- Ga₂AlP₂As (space group Imm2, orthorhombic): PBEsol+D3(BJ) (remark: doubtful: it includes the strain energy of another functional's geometry) formation enthalpy -0.4 eV/atom
- InAuSb2 (space group P3m1): LAK average DOS within approximately ±0.2 eV of the Fermi level 0.620 states/eV per atom, mean Fermi velocity ⟨vF⟩ 5.609 10⁵ m/s
- AlRhCo₂ (space group R3̄m, rhombohedral), in the IrRhCo₂ lattice: RPBE magnetic moment 0.8 μB/atom
- SnGeSi (space group Imm2), +3% uniaxial strain along [100], other dimensions held: PBEsol E_strained − E_unstrained 7.222 meV per atom, tension-positive uniaxial stress 3.105 GPa